* Ni5Ti [Cmmm]: EAM (force field) volume 11.7 Å^3/atom
* Pd6ZrHf2Mg3 [Immm]: vdW-DF2 volume 18.5 Å^3/atom
* Al2GeS [I-42d]: r2SCAN+rVV10 volume 21.7 Å^3/atom
* IrCoTa2Zr2Si4 [C222]: HSE (remark: doubtful) volume 16.3 Å^3/atom